Simulation summary

AlGaSb2O8 in #3 was studied in WC (remark: doubtful: it includes the strain energy of another functional's geometry), where its mixing enthalpy with respect to Pnc2 GaSbO4 and Pnc2 AlSbO4 equals 1.205 meV atom⁻¹.